Computed values

monoclinic CoFe₃B₄ [Pm, #6] / GGA-PBE / mean distance from the Co site to its 7 nearest neighbours 2.118 Å
monoclinic Ag₂CoIn₃Sn₂ [Pm, #6] / GGA-PBE / mean distance from the Co site to its 7 nearest neighbours 2.708 Å